Computed values

At the PBEsol (partly with r2SCAN force constants) + T-matrix and Boltzmann transport level, Ag substituting for Si (Ag_Si) in 4H-SiC [P6_3mc] (4H, Si(h) site, neutral charge state, 3 unpaired electrons, directionally averaged) (remark: the same calculation in r2SCAN missed its lab check; leaves out scattering by the defect's spin or reorientation; rough, as it's largely extrapolated to long waves; from a small supercell, whose images affect the defect strongly) shows a 300 K lattice thermal conductivity at a defect density of 1E21 cm-3 of 49.5 W/mK.